Simulation summary

LDA run on ordered Sn0.25Si0.25Ge0.5 (space group C2/m, No. 12), (001) facet, 7.1 Å layer with hydrogen surface passivation finished: ionisation energy = 4.8 eV
LDA+SOC run on rock-salt SnTe (space group Fm-3m, No. 225), (001) facet, 6.3 Å thick film finished: ionisation energy = 4.0 eV